Q: What does r2SCAN+rVV10 give for a rearranged form of fluorinated α-Al2O3(1-102), with terminal F and bridging F, after adsorbing 4.9 HF per nm² (1.22 nm^2 surface supercell) (remark: a rebuilt layer, which a real surface needn't reach)?
A: The mean q_Bader(Al) before modification, lifted surface Al bonded to 3 added F atoms is 2.62 e, the ⟨q_Bader⟩ after modification, lifted surface Al bonded to 3 added F is 2.65 e, the mean length of the intact back bonds to F, O before the modification (lifted surface Al bonded to 3 F of the added atoms) is 1.818 Å and the mean length of the intact back bonds to F, O after the modification (lifted surface Al bonded to 3 F of the added atoms) is 1.807 Å.

Q: What does ωB97M-V//ωB97X-D3(BJ) give for the gas-phase dissociative ionization e⁻ + Fe(iPr-amd)2 → Fe(iPr-amd) + iPr-amd⁺ (rearranged) + 2 e⁻ (iPr-amd: N,N'-diisopropylacetamidinato) (remark: not checked against measurements; a ground state's spin is unsure)?
A: The thermochemical threshold at 0 K is 9.96 eV.

Q: What does harmonic transition-state theory on optB88-vdW//rev-vdW-DF2 give for the reaction cyclo[C(CH3)CH(SiI2)CHCHCH]* → cyclo[C(CH3)CH(SiI)CHCHCH]* + I* on Sc/Si-terminated ScSi(010) (axes c < a < b) (remark: the same calculation in rev-vdW-DF2 missed its lab check on barriers)?
A: The log10(k_1/s⁻¹), forward step, T = 200 °C is 11.7, the log10(k_1/s⁻¹), forward step, T = 300 °C is 11.9 and the log10(k_1/s⁻¹), forward step, T = 400 °C is 12.1.

Task: estimate the DD-PBE0 on HSE06 geometries result for a Sn dopant on a P site (SnP) in GaP (charge +1, spin 1, about C3v symmetry, nucleus: Ga with 3 P at 2.32 to 2.34 Å and 1 Sn at 2.64 Å, 2.64 Å from the atom with the most spin, mean of 3 alike) (remark: the ground state is unsure; the isotropic part lacks core polarization).
Answer: gallium-69 contact hyperfine constant 2.80 MHz and Ga-69 dipolar hyperfine constant A_dip (A∥ = A_iso + 2A_dip) 21.0 MHz

Task: estimate the RPBE//rev-vdW-DF2 result for *SiH3SiH decomposition to *SiH3 + *SiH over the Ni/Si-terminated (010) facet of NiSi (lattice constants b < a < c) (remark: not checked against measurements; a pose with a barely broken bond is lower).
Answer: ΔE_rxn (species adsorbed separately) -0.10 eV

Task: estimate the LAK on r2SCAN geometries result for an O atom (bonded to 3 In; 2.93 Å from the defect) at an O vacancy holding one H (charge -1; as H on metal; the missing O was bonded to 2 In and 1 Ga; nearest metals In at 1.6 Å, In at 2.1 Å, Ga at 2.4 Å, Zn at 3.6 Å and In at 3.9 Å) in amorphous InGaZnO_x (In/Ga/Zn molar ratio 10/1/1) (remark: such values missed their lab check; a learned potential made the glass; it may ionize in a larger cell; metals trap two of the electrons, and in HSE06 such forms are almost never as stable as charge +1).
Answer: electric quadrupole coupling constant C_Q of the O-17 nucleus 5.20 MHz

Task: estimate the r2SCAN ΔSCF on r2SCAN+rVV10 geometries result for an O atom (in C2H6GaO3; bonded to O and Ga; accepting an H bond from O) of the adsorbed product of the step O-GaMe2* + O3 → O-GaMe(OOOMe)* (earlier: GaMe3 binds at O-H and loses Me as CH4) on α-cristobalite SiO2(101) with 4.9 single silanols per nm² (coverage 0.61 per nm²) (remark: its lab check passed, but had no case like this; the product may have lower forms).
Answer: BE(O 1s) relative to E_vac of the surface prior to adsorption (single-line experimental calibration) 537.77 eV, XPS chemical shift of O 1s from the substrate component -0.20 eV, O 1s BE shift from the substrate line (initial-state part only) 0.60 eV and final-state (screening) contribution to the O 1s binding energy shift from the substrate line -0.80 eV

Q: What does r2SCAN+rVV10 give for one HF molecule in amorphous As2Se3 (at one cell's lowest site, centred 3.04 Å from the nearest atom of the undisturbed glass, closest contact H to Se 2.23 Å, at rest) (remark: a learned potential made the glass)?
A: The maximum guest harmonic frequency in the frozen-host approximation is 3310 cm-1, the harmonic vibrational frequency of the guest's 2nd highest mode with the glass atoms frozen is 630 cm-1, the 3rd highest harmonic frequency of the guest (host atoms fixed) is 600 cm-1, the 4th highest harmonic normal-mode frequency of the gas species with the glass network fixed is 160 cm-1, the 5th highest harmonic normal-mode frequency of the gas species with the glass network fixed is 90 cm-1 and the 6th highest harmonic normal-mode frequency of the gas species with the glass network fixed is 40 cm-1.

Q: What does r2SCAN ΔSCF give for a Ge–Zn defect pair (GeGa–ZnGa) in GaN (charge 0, atom: Ge with 4 N at 1.85 to 1.89 Å, part of the defect) (remark: such values missed their lab check)?
A: The Ge 2p XPS chemical shift vs. Ge on the Ga site (q = +1) is -0.51 eV, the initial-state Ge 2p binding-energy shift with respect to the Ge_Ga defect with charge +1 is -0.51 eV and the final-state contribution to the Ge 2p core-level shift relative to Ge on the Ga site in charge state +1 is 0.00 eV.

Q: What does rev-vdW-DF2 give for AlH3(N(CH3)3) adsorbed on Rh(111) precovered with 1.9 acac per nm² (1.57 nm² cell, acac: acetylacetonate) (remark: it may split as it lands)?
A: The net atoms-in-molecules (AIM) charge of the adsorbate is 1.20 e, the ΔΦ_ads is -0.96 eV and the highest-frequency harmonic mode of the adsorbate is 3044 cm-1.

Q: What does RPBE on r2SCAN geometries give for a neutral missing Ru atom (VRu) in Ru2Al3 (space group I4/mmm) (Δμ_i ≤ 0 and vacancy E_f ≥ 0 as the only bounds on the rich limits, no limits from other compounds) (remark: not checked against measurements)?
A: The formation energy under Ru-rich conditions is 2.33 eV and the formation energy under Al-rich conditions is 0.64 eV.

Task: estimate the ωB97M-V/SMD//B3LYP-D4 result for the H3PO4-induced splitting of the Si–N bond in a water-solvated silicon nitride cluster (Si(NH2)3-NH2) (explicit solvation by 2 further H2O, 1 mol dm⁻³ etchant, by an associative mechanism) (remark: this method missed its lab check; ωB97M-V's Si-N barriers are far below those from measured etch rates).
Answer: gas-phase electronic contribution to ΔG‡ at 25 °C 18.6 kJ/mol, implicit-solvent correction to the activation free energy at 25 °C 45.7 kJ/mol, zero-point energy contribution to the Gibbs free energy of activation at 25 °C -14.2 kJ/mol, thermal enthalpy component of the free energy barrier at 25 °C 4.2 kJ/mol and activation entropy term −TΔS‡ at 25 °C -9.7 kJ/mol

Q: What does HISS give for a C dopant on an O site (CO) in ferroelectric orthorhombic HfO2 (O site in a shell of 3 Hf, mean radius 2.10 Å, charge states 0 and -1 with net moments of 0 μB and 1 μB respectively, the -1 state being metastable) (remark: a lower electronic state was found; one vibration describes it poorly; the carrier changes its orbital on the way; from an extrapolated curve; such barriers missed their lab check, and real ones can be far lower)?
A: The electron capture barrier E_b (classical, CCD, initial charge state q = 0) is 0.03 eV.

Task: estimate the HISS + transition-state theory with a kT/h prefactor result for a two-Hf-backed O dangling-bond trap near the amorphous HfO2/single-layer WS2 interface (1.2 Å into the amorphous HfO2 from interface 1, total charge 0, reaction: O-H + H′2 → O-H′ + HH′) (remark: one path at one site in one model; not checked against measurements).
Answer: log10 of the ZPE-corrected forward rate constant in s⁻¹ at 125 °C -3.7, log10 of the ZPE-corrected forward rate constant in s⁻¹ at 400 °C 3.3, zero-point-corrected log10 of the reverse reaction rate in s⁻¹ at 125 °C -3.7 and zero-point-corrected log10 of the reverse reaction rate in s⁻¹ at 400 °C 3.3

Q: What does hybrid DFT (HSE06) give for a Ca–vacancy defect pair (CaY–VO) in cubic Y2O3 (most favourable atomic arrangement for each defect charge) (remark: not checked against measurements)?
A: The lowest of the three principal elastic dipole components, charge +1, Fermi level pinned to the VBM (positive = lattice dilation) is 1.9 eV, the intermediate principal double-force moment of the defect (elastic dipole, positive = expansive), charge +1, Fermi level at the top of the valence band is 3.3 eV and the P_max(q = +1, E_F = E_VBM), largest eigenvalue of the elastic dipole tensor (positive = expansion) is 5.2 eV.

Task: estimate the HISS result for Pd on a lattice site (PdC) in cubic diamond (C) (spin magnetic moments of 2 and 3 μB in charge states 0 and -1, respectively) (remark: the spin is unsure).
Answer: configuration-coordinate difference ΔQ between the q = 0 and q = -1 equilibrium geometries 1.09 amu^½ Å and max. atomic displacement, 0/-1 0.11 angstrom

Task: estimate the r2SCAN+SOC + a Boltzmann size-effect model result for CaNiIn4 (space group Cmcm) (no grain boundaries, completely diffuse surface scattering, orientation average) (remark: not checked against measurements; its bulk resistivity comes from a calculation that missed its lab check).
Answer: thin-film resistivity at 295 K and 5 nm thickness 32.9 uOhm cm, thin-film resistivity at 295 K and 10 nm thickness 24.6 uOhm cm, thin-film resistivity at 295 K and 20 nm thickness 20.1 uOhm cm and thin-film resistivity at 295 K and 50 nm thickness 17.4 uOhm cm

Q: What does r2SCAN+rVV10 give for the etch step *InBr2 + Br2(g) → *InBr2-Br + Br (on 1 As), where Br is shared with In (Br2 splitting its Br-Br bond; once the site has reacted with 2 Br2) on pristine InAs(110) surface (1.57 nm^2 surface supercell) (remark: the saddle covers only a later part of the step; the saddle may be that of another motion)?
A: The ΔZPE‡ (relative to the start of the reaction path) is -0.01 eV and the zero-point energy correction to the transition-state energy, relative to the separated reactants is 0.01 eV.

Task: estimate the TASK on r2SCAN+rVV10 geometries result for WSe2 (2H polytype, P63/mmc) containing 3.2×10²⁰ Re atoms per cm³ on 2% of its W lattice sites (bulk, neutral dopants in a periodic supercell, pristine r2SCAN+rVV10 lattice constants, C2v site symmetry, SOC neglected) (remark: not checked against measurements; another form is close in energy, and other methods may prefer it; one dopant per cell can't show mixed charge states).
Answer: free-carrier-to-dopant ratio n_free/N_dop (carriers in host bands) 0.00

Q: What does HISS give for an O vacancy with added 2 F near the interface of amorphous Al2O3 on SnO(001) (distance from interface 1 into the SnO: 2.7 Å) (remark: one site in one model; includes a wider rearrangement of the stack; a lower state of another sort isn't counted; its depth differs with its charge; not checked against measurements)?
A: The passivation reaction energy relative to F2 molecules, with the Fermi level at SnO midgap (negative if exothermic) is -6.90 eV and the passivation reaction energy (negative if exothermic) from 2 HF, releasing H2 (Fermi level at mid-gap of SnO) is -0.82 eV.

Task: estimate the r2SCAN ΔSCF on r2SCAN+rVV10 geometries result for a surface O atom (bonded to 2 Sn, and to Sn of the adsorbate; 0.6 Å below the adsorbate-free surface's top heavy atom) beside the adsorbed product of the step (O)2Sn(NMe2)2* + H2O → (O)2Sn(NMe2)(OH)* + HNMe2 (earlier: Sn(NMe2)4 binds at O-H and loses NMe2 as HNMe2, then the grafted group loses NMe2 as HNMe2 to another O-H) on hydroxylated rutile SnO2(110), with 4.7 terminal OH and 4.7 bridging OH per nm² (coverage 0.78 per nm²) (remark: its lab check passed, but had no case like this; one NMe2 had taken a further hydrogen beforehand, which the equation doesn't show; the product may have lower forms).
Answer: BE(O 1s) relative to E_vac of the surface prior to adsorption (single-line experimental calibration) 536.16 eV, XPS chemical shift of O 1s from the substrate component 0.16 eV, O 1s BE shift from the substrate line (initial-state part only) 0.21 eV and final-state (screening) contribution to the O 1s binding energy shift from the substrate line -0.05 eV

Q: What does HISS give for Sb on Hf's site in HfSiO4 (space group I41/amd) (net spin 1 μB at charge -4 and 0 μB at charge -5) (remark: one charge is never the lowest (negative U); it has rearranged away from the named sites; an unsure charge correction; such values missed their lab check)?
A: The vertical electron photoionization energy of the defect in charge state -5 is 2.31 eV and the photon energy of vertical emission on hole capture at charge -5, if radiative is 5.90 eV.

Task: estimate the TASK result for a near-interface O vacancy with 2 N substituted for 2 O beside it, for amorphous SiO2 on amorphous InGaZnO4 (0.8 Å into the a-InGaZnO4 from interface 1) (remark: one site in one model; a metastable level in HSE06; involves a charge at which two N have bonded as N2 or its anion; includes a wider rearrangement of the stack; an unsure charge correction; the same calculation in HSE06 missed its lab check).
Answer: E(+6/+5) − E_V, with E_V of amorphous InGaZnO4 1.78 eV, E(+5/+4) − E_V, with E_V of amorphous InGaZnO4 2.43 eV, E(+4/+3) − E_V, with E_V of amorphous InGaZnO4 2.30 eV and E(+3/+2) − E_V, with E_V of amorphous InGaZnO4 1.22 eV

Q: What does DFT (PBEsol) give for the band of the umbrella of CH3 bonded to two Zn (mixed with the umbrella of CH3 bonded to Ga; one mode per cell) at the reacting site after the step AlMe2* → AlMe* + Me* (earlier: AlMe3 monomer dissociates at its bond to Me) on bare a-InGaZnO4 (supercell cross-section 1.2 nm²) (remark: not checked against measurements; one small patch, and a learned potential made the glass; the product may have lower forms; rough, from few k-points)?
A: The in-plane infrared intensity I_x + I_y per cell is 1.9 km/mol.

Task: estimate the DFT (r2SCAN) result for a Ga atom (bonded to 5 O; 2.42 Å from the defect) at interstitial H (charge +1; as a hydroxyl; nearest metals Ga at 2.4 Å, Ga at 2.4 Å, Ga at 2.8 Å, Zn at 2.9 Å and Ga at 3.0 Å) in amorphous InGaZnO_x (In/Ga/Zn molar ratio 1/4/1) (remark: not checked against measurements; a learned potential made the glass; without the cell's charged background, about 0.2 eV higher per unit of positive charge; with the core hole its sign may differ).
Answer: initial-state Ga 1s core-level binding energy shift relative to the Ga average in the defect-free film -0.22 eV and initial-state gallium 1s core-electron binding energy minus that of the same atom without the defect 0.06 eV

Task: estimate the DFT (r2SCAN) result for an O atom (bonded to 1 In and 3 Ga; to 1 In and 2 Ga without the defect; 2.99 Å from the defect) at an O vacancy holding two H (charge 0; as two H on metals; the missing O was bonded to 2 In and 1 Ga; nearest metals Ga at 1.7 Å, In at 2.2 Å, In at 2.2 Å, In at 3.6 Å and Ga at 3.7 Å) in amorphous In-Ga oxide (In:Ga = 1:1) (remark: such values missed their lab check; a learned potential made the glass).
Answer: electric quadrupole coupling constant C_Q of the O-17 nucleus -2.65 MHz and quadrupole asymmetry parameter η 0.63

Q: What does DFT (PBEsol) give for the Mn solute atom at the (110) surface of W (space group Im-3m) (surface: vicinal (5 4 -1) (no reconstruction), step-edge direction: [1-11], terrace width: 11.6 Å, coverage: 1 Mn per 8.2 Å of step, Mn site: terrace adatom) (remark: converged only to about 0.04 eV)?
A: The WF shift vs. the pristine surface is -0.39 eV.

Task: estimate the r2SCAN + harmonic transition-state theory result for interstitial B diffusion in Ta2C (space group P-3m1) (along [001], the slowest diffusion direction) (remark: not checked against measurements; one saddle of the network is mostly a move of host atoms, with an assumed prefactor; a lower path may have been missed).
Answer: common logarithm of the diffusion constant in m² s⁻¹ at 100 °C -57.2, common logarithm of the diffusion constant in m² s⁻¹ at 400 °C -34.5, common logarithm of the diffusion constant in m² s⁻¹ at 800 °C -24.0, activation energy for diffusion from the Arrhenius slope at 400 °C 3.77 eV and base-10 logarithm of the Arrhenius prefactor for diffusion in m²/s at 400 °C -6.3

Q: What does optB88-vdW//rev-vdW-DF2 give for MoF6 adsorbed at 6.5 CH3 nm⁻² precoverage on the Si-terminated tetragonal MoSi2(112) surface (cell cross-section 1.24 nm^2) (remark: the same calculation in rev-vdW-DF2 missed its lab check on clean surfaces; the surface itself rearranges; the layer rearranges into a higher form than its reference, and a lower one may exist; the layer has a lower arrangement that the search missed; may include a further rebuilding of the surface)?
A: The adsorption energy (negative values indicate binding) is -1.18 eV.

Task: estimate the PBEsol on rescaled r2SCAN geometries result for a substrate-free layer, 0.42 nm thick, parallel to the (110) plane of PtAl2 (space group Fm-3m) (2-atomic-layer-thick film) (remark: not checked against measurements).
Answer: per-atom excess energy E_exc vs. bulk (0 K) 0.802 eV/atom and excess energy normalized by the nominal surface area at 0 K 1.57 J/m^2

Q: What does hybrid DFT (HSE06) give for Rh on Ti's site in rutile TiO2 (space group P42/mnm) (charge +2, spin 3/2, about C2 symmetry, nucleus: Ti with 6 O at 1.80 to 2.19 Å, 3.07 Å from the atom with the most spin, mean of 2 alike) (remark: hardly checked against measurements for such a metal; the ground state is unsure)?
A: The ⁴⁷Ti Fermi contact term a_iso is -2.15 MHz and the ⁴⁷Ti anisotropic hyperfine coupling b (A∥ = a + 2b) is -0.58 MHz.

Task: estimate the ωB97M-V/SMD//B3LYP-D4 with no outer waters result for the aqueous conversion of [Ce(C2HO4)(H2O)8]³⁺ (capped square antiprismatic, singlet, ligand bound by 1 carboxyl O, protonated at carboxyl O) to [Ce(C2HO4)(H2O)6]³⁺ (square antiprismatic, singlet, ligand bound by 2 carboxyl O, protonated at carboxyl O) (balanced by liquid water; ligand, in any protonation state: oxalate) (remark: not checked against measurements).
Answer: ΔG⦵ at 25 °C -13.5 kJ/mol